[GGA-PBEsol] ordered Cd0.5Hg0.5S (#115), shear strain of +4.5% between the [110] and [001] directions: energy difference ΔE with respect to the unstrained lattice = 3.980 meV/atom, σ_shear = 1.131 GPa
[PET-OMat-S+D3(BJ) (machine-learned potential)] Al6GaAs6Sb (#160), ε_biax = -0.5% in the (0001) plane: energy difference ΔE with respect to the unstrained lattice = 0.558 meV/atom, mean in-plane normal stress in the tension-positive convention = -0.751 GPa
[MACE-MPA-0 (machine-learned potential)] fcc palladium monohydride, +1.6% (001) biaxial strain, out-of-plane dimension fixed: energy difference ΔE with respect to the unstrained lattice = 4.932 meV/atom, mean in-plane normal stress in the tension-positive convention = 5.282 GPa
[PET-MAD-S 1.6+D3(BJ) (machine-learned potential)] Ti2PbSrO6 (#107), -0.75% strain applied along the [100] axis: energy difference ΔE with respect to the unstrained lattice = 0.514 meV/atom, uniaxial tensile stress (negative in compression) = -1.859 GPa
[PET-OMAD-S (machine-learned potential)] ordered Ga1.5Al0.5O3 (#146), +1.6% (0001) biaxial strain, out-of-plane dimension fixed: energy difference ΔE with respect to the unstrained lattice = 8.012 meV/atom, mean in-plane normal stress in the tension-positive convention = 8.217 GPa
[SCAN] wurtzite GaN (P63mc), +3% biaxial strain in the (11-20) plane: energy difference ΔE with respect to the unstrained lattice = 24.66 meV/atom, mean in-plane normal stress in the tension-positive convention = 11.38 GPa
[PET-MAD-S 1.6 (machine-learned potential)] In3GaP2As2 (P-4m2), +1.5% shear strain between [100] and [001]: energy difference ΔE with respect to the unstrained lattice = 0.757 meV/atom, σ_shear = 0.628 GPa
[PET-MAD-S 1.6 (machine-learned potential)] Li2TaNbO6 (R3), +2.4% biaxial strain in the (0001) plane: energy difference ΔE with respect to the unstrained lattice = 12.70 meV/atom, mean in-plane normal stress in the tension-positive convention = 7.447 GPa
[PET-MAD-S 1.6 (machine-learned potential)] Zn10SSe8Te (#8), -3% (001) biaxial strain, out-of-plane dimension fixed: energy difference ΔE with respect to the unstrained lattice = 19.72 meV/atom, mean in-plane normal stress in the tension-positive convention = -4.894 GPa
[r²SCAN] SnPbSTe (#25), ε_biax = -1.5% in the (001) plane: energy difference ΔE with respect to the unstrained lattice = 3.683 meV/atom, mean in-plane normal stress in the tension-positive convention = -1.270 GPa
[PET-OMat-S (machine-learned potential)] ZnK6Se4 (#186), ε_biax = -1.5% in the (0001) plane: energy difference ΔE with respect to the unstrained lattice = 1.766 meV/atom, mean in-plane normal stress in the tension-positive convention = -0.574 GPa
[r²SCAN] cubic indium monoarsenide (#216), +1% strain applied along the [001] axis: energy difference ΔE with respect to the unstrained lattice = 0.457 meV/atom, uniaxial tensile stress (negative in compression) = 0.512 GPa
[PET-OMat-S (machine-learned potential)] GdNaO2 (#141), +3% (001) biaxial strain, out-of-plane dimension fixed: energy difference ΔE with respect to the unstrained lattice = 20.08 meV/atom, mean in-plane normal stress in the tension-positive convention = 6.789 GPa
[PET-OMAD-S (machine-learned potential)] ordered Sn0.5Ge0.25Si0.25 (#25), ε_biax = +0.75% in the (100) plane: energy difference ΔE with respect to the unstrained lattice = 0.828 meV/atom, mean in-plane normal stress in the tension-positive convention = 0.664 GPa
[bond-order (force field)] Cd3SeTe2 (#156), -2.4% strain applied along the [0001] axis: energy difference ΔE with respect to the unstrained lattice = 2.890 meV/atom, uniaxial tensile stress (negative in compression) = -1.098 GPa
[r²SCAN] ordered SnS1.5Se0.5 (#44), +2.4% [100] uniaxial strain, lateral dimensions fixed: energy difference ΔE with respect to the unstrained lattice = 3.566 meV/atom, uniaxial tensile stress (negative in compression) = 1.970 GPa
[PET-MAD-S 1.6 (machine-learned potential)] Zn5CdO6 (#8), ε_biax = +0.8% in the (100) plane: energy difference ΔE with respect to the unstrained lattice = 0.831 meV/atom, mean in-plane normal stress in the tension-positive convention = 1.318 GPa
[SevenNet-0 (machine-learned potential)] Ti2Zr2HfN5 (#12), ε_biax = +1% in the (001) plane: energy difference ΔE with respect to the unstrained lattice = 3.183 meV/atom, mean in-plane normal stress in the tension-positive convention = 4.495 GPa
[MACE-MPA-0 (machine-learned potential)] Lu2Si2O7 (lutetium disilicate) (#12), +2% (010) biaxial strain, out-of-plane dimension fixed: energy difference ΔE with respect to the unstrained lattice = 11.14 meV/atom, mean in-plane normal stress in the tension-positive convention = 6.743 GPa
[PET-OMAD-S (machine-learned potential)] YCr6Ge6 (P6/mmm), +1% uniaxial strain along [0001], other dimensions held: energy difference ΔE with respect to the unstrained lattice = 1.496 meV/atom, uniaxial tensile stress (negative in compression) = 3.443 GPa
[GGA-PBEsol] Zn2MgO3 (#164), ε_biax = +3% in the (0001) plane: energy difference ΔE with respect to the unstrained lattice = 17.01 meV/atom, mean in-plane normal stress in the tension-positive convention = 9.338 GPa
[PET-OMAD-S (machine-learned potential)] Sn2GeSeTe2 (#164), +1.6% (0001) biaxial strain, out-of-plane dimension fixed: energy difference ΔE with respect to the unstrained lattice = 4.371 meV/atom, mean in-plane normal stress in the tension-positive convention = 1.581 GPa
[MACE-MPA-0 (machine-learned potential)] cubic aluminium arsenide, ε_biax = -2% in the (001) plane: energy difference ΔE with respect to the unstrained lattice = 5.830 meV/atom, mean in-plane normal stress in the tension-positive convention = -1.998 GPa
[optB88-vdW] AgLi5O2S (#123), -1.5% strain applied along the [100] axis: energy difference ΔE with respect to the unstrained lattice = 0.858 meV/atom, uniaxial tensile stress (negative in compression) = -1.320 GPa
[MACE-MPA-0 (machine-learned potential)] NaGe2N3 (#36), -2.25% strain applied along the [010] axis: energy difference ΔE with respect to the unstrained lattice = 3.565 meV/atom, uniaxial tensile stress (negative in compression) = -4.110 GPa
[PET-OMAD-S (machine-learned potential)] RuMo7N8 (#164), -1.5% (0001) biaxial strain, out-of-plane dimension fixed: energy difference ΔE with respect to the unstrained lattice = 10.54 meV/atom, mean in-plane normal stress in the tension-positive convention = -11.97 GPa
[PBE+D3(BJ)] SnHfCl8 (#3), -3% strain applied along the [100] axis: energy difference ΔE with respect to the unstrained lattice = 2.885 meV/atom, uniaxial tensile stress (negative in compression) = -0.978 GPa
[PET-MAD-S 1.6+D3(BJ) (machine-learned potential)] ordered In0.75Ga0.25Se (#156), ε_biax = -0.5% in the (0001) plane: energy difference ΔE with respect to the unstrained lattice = 0.402 meV/atom, mean in-plane normal stress in the tension-positive convention = -0.462 GPa
[MACE-MPA-0 (machine-learned potential)] TiTa2Si6 (#21), -3% strain applied along the [010] axis: energy difference ΔE with respect to the unstrained lattice = 15.10 meV/atom, uniaxial tensile stress (negative in compression) = -11.44 GPa
[GGA-PBEsol] Zn4GeSiO8 (I-4), +4.5% uniaxial strain along [100]: energy difference ΔE with respect to the unstrained lattice = 4.999 meV/atom, uniaxial tensile stress (negative in compression) = 3.302 GPa
[CHGNet 0.3.0 (machine-learned potential)] Co6WTa (#123), +1.6% (001) biaxial strain, out-of-plane dimension fixed: energy difference ΔE with respect to the unstrained lattice = 9.816 meV/atom, mean in-plane normal stress in the tension-positive convention = 7.551 GPa
[MACE-MPA-0 (machine-learned potential)] Si2CN4 (Aea2), +3.6% biaxial strain in the (001) plane: energy difference ΔE with respect to the unstrained lattice = 42.87 meV/atom, mean in-plane normal stress in the tension-positive convention = 13.24 GPa